Calculated properties

Calculations on monoclinic Al10Si2O19 (Pm) with r2SCAN yield an elastic tensor component C11 of 205 GPa, an elastic tensor component C12 of 61.6 GPa, an elastic tensor component C13 of 82.6 GPa, an elastic tensor component C22 of 385 GPa, an elastic tensor component C23 of 96.8 GPa and an elastic tensor component C33 of 146 GPa. With r2SCAN, we obtain for orthorhombic Ba2Pd5Ge4 (Cmce) an elastic tensor component C11 of 110 GPa, an elastic tensor component C12 of 53.0 GPa, an elastic tensor component C13 of 60.7 GPa, an elastic tensor component C22 of 162 GPa, an elastic tensor component C23 of 73.8 GPa and an elastic tensor component C33 of 121 GPa. Calculations on orthorhombic BaNiBi2 (Cmcm) with r2SCAN+rVV10 yield an elastic tensor component C44 of 21.7 GPa, an elastic tensor component C55 of 27.3 GPa and an elastic tensor component C66 of 27.7 GPa. Calculations on LaNiCu2 (P-1) with r2SCAN yield an elastic tensor component C44 of 23.7 GPa, an elastic tensor component C55 of 30.6 GPa, an elastic tensor component C66 of 27.8 GPa, an elastic tensor component C14 of -0.5 GPa, an elastic tensor component C15 of -8.8 GPa and an elastic tensor component C16 of -11.5 GPa. With r2SCAN, we obtain for triclinic BaCu(SO4)2 (P-1) an elastic tensor component C24 of -1.4 GPa, an elastic tensor component C25 of -2.5 GPa, an elastic tensor component C26 of 1.0 GPa, an elastic tensor component C34 of -15.3 GPa, an elastic tensor component C35 of -4.1 GPa and an elastic tensor component C36 of 1.7 GPa. Calculations on tetragonal Hf4GaP (I422) with r2SCAN yield an elastic tensor component C11 of 265 GPa, an elastic tensor component C12 of 83.0 GPa, an elastic tensor component C13 of 79.2 GPa, an elastic tensor component C33 of 274 GPa, an elastic tensor component C44 of 116 GPa and an elastic tensor component C66 of 92.7 GPa. Calculations on monoclinic Co3Mn3Ti2O16 (Cm) with r2SCAN+U yield an elastic tensor component C46 of 1.2 GPa. Calculations on rhombohedral Pd2Si (R-3m) with r2SCAN yield an elastic tensor component C11 of 267 GPa, an elastic tensor component C12 of 160 GPa, an elastic tensor component C13 of 133 GPa, an elastic tensor component C33 of 154 GPa, an elastic tensor component C44 of 80.4 GPa and an elastic tensor component C14 of 4.2 GPa. Calculations on ErNiAl2 (Cmcm) with r2SCAN yield an elastic tensor component C44 of 72.9 GPa, an elastic tensor component C55 of 111 GPa and an elastic tensor component C66 of 61.0 GPa. Calculations on hexagonal LaAgPb (P63mc) with r2SCAN yield an elastic tensor component C11 of 117 GPa, an elastic tensor component C12 of 55.7 GPa, an elastic tensor component C13 of 37.4 GPa, an elastic tensor component C33 of 83.3 GPa and an elastic tensor component C44 of 41.3 GPa. With r2SCAN+rVV10, we obtain for triclinic C7H5AlCl2O2 (P-1) an elastic tensor component C24 of 2.8 GPa, an elastic tensor component C25 of -0.4 GPa, an elastic tensor component C26 of -3.9 GPa, an elastic tensor component C34 of -0.3 GPa, an elastic tensor component C35 of -0.1 GPa and an elastic tensor component C36 of -1.0 GPa. With r2SCAN+rVV10, we obtain for monoclinic ordered AgInSe1.5S0.5 (C2) an elastic tensor component C46 of 0.4 GPa.